Calculated properties

Q: What does transition-state theory on rev-vdW-DF2//r²SCAN+rVV10 give for the reaction [CHO2]* + Ru(tmm)(CO)3 → [CHO2]Ru(tmm)(CO)2* + CO (Ru(tmm)(CO)3 = tricarbonyl(trimethylenemethane)ruthenium) at a full inhibitor layer of HCOOH (bound by HCOOH + OH* → CHO2* + H2O; 1.4 per nm²), less one molecule per cell, on methylated amorphous SiO₂ with 2.8 Si-CH₃/nm² and 1.4 OH/nm² (model of SiOCH) (in-plane cell area 1.45 nm², pressure of the gas 10 Pa) (remark: not checked against measurements; from a constrained structure, not a true saddle; one patch of a glass that a learned potential made; the slab may have a lower form; with estimated vibrations)?
A: The log10 of net reaction events per site per second at 150 °C, disregarding competing reactions is -18.6, the log10 of net reaction events per site per second at 250 °C, disregarding competing reactions is -15.1 and the log10 of net reaction events per site per second at 350 °C, disregarding competing reactions is -12.8.